Q: What does DFT (PBEsol) give for tetragonal K2SBr5Cl (I4mm) (remark: doubtful: the cell and its end members may not have kept one structure)?
A: The mixing enthalpy with respect to Fm-3m K2SCl6 and Fm-3m K2SBr6 is 3.351 meV atom⁻¹.